| crystal | space group | system | method | remark | result |
|---|---|---|---|---|---|
| Ru2CuAl9 | #164 | - | PET-OMat-S (machine-learned potential) | - | Hill shear modulus 55.90 GPa; isotropic Young's modulus in the Voigt–Reuss–Hill (VRH) scheme 146.0 GPa; C11 213.0 GPa; C12 93.75 GPa; C13 87.20 GPa; C33 171.6 GPa |
| Na2CuPS4 | #82 | - | r²SCAN | - | calculated minimum direct energy gap 2.507 eV |
| ZrTe | Fm-3m | - | HSE06 | - | DOS near EF (about ±0.2 eV) 0.792 states/eV per atom; average electron speed at the Fermi level 7.699 10⁵ m/s |
| LiHSe | #40 | - | r²SCAN | without LO-TO splitting | maximum zone-center phonon frequency (no LO-TO splitting) 2379 1/cm |
| ordered Mg0.75Zn0.25O | #187 | +3% uniaxial strain along [11-20] | r²SCAN | - | energy relative to the unstrained structure 2.886 meV per atom; uniaxial stress (+ tensile, − compressive) 2.764 GPa |
| BaSrSn2N4 | I-4 | -1% uniaxial strain along [110] | HSE06 | - | calculated band gap 2.29 eV |
| Ge6S5Se | #12 | - | r²SCAN | - | E_form -0.15 eV/atom |
| MgAl2SeS2Te | P1 | - | SevenNet-0 (machine-learned potential) | - | Hill shear modulus 17.22 GPa; isotropic Young's modulus in the Voigt–Reuss–Hill (VRH) scheme 44.39 GPa; ν (Hill average) 0.289; polycrystalline longitudinal elastic wave velocity vl 4.226 km/s; polycrystalline shear wave velocity 2.301 km/s; Debye characteristic temperature from elastic data 259.8 K |
| GaB2P2Sb | #156 | at 20 GPa | r2SCANh | doubtful: the step to a band edge, which was taken from another method's bands, may not hold here | calculated minimum direct energy gap 1.479 eV |
| IrRhPt10 | I4/mmm | +3% biaxial strain in the (001) plane | GGA-PBEsol | - | frequency of the lowest Γ-point optical mode (negative values denote imaginary frequencies) 59.47 1/cm |
| HfTiCu | #107 | +3% uniaxial strain along [100] | r²SCAN | - | frequency of the lowest Γ-point optical mode (negative values denote imaginary frequencies) 136.5 1/cm |
| ZnTeO4 | #13 | - | optB88-vdW | - | calculated minimum direct energy gap 1.389 eV |
| Zn3CdO2Se2 | C2 | - | GGA-PBEsol | - | polycrystalline shear wave velocity 2.097 km/s; Debye characteristic temperature from elastic data 272.0 K |
| LiIrSe2 | #164 | on the lattice of LiIrS2 | GGA-PBEsol | without LO-TO splitting | maximum zone-center phonon frequency (no LO-TO splitting) 403 1/cm |
| ordered Sc0.875In0.125N | #139 | - | HSE06 | - | calculated band gap 1.18 eV |
| Fe3GaZn2 | P6/mmm | on the lattice of Fe3GaSn2 | PBEsol+DMFT | - | maximum PM-phase persistent d-shell moment 2.193 μB; instantaneous d-shell moment (maximum over sites) 2.551 μB |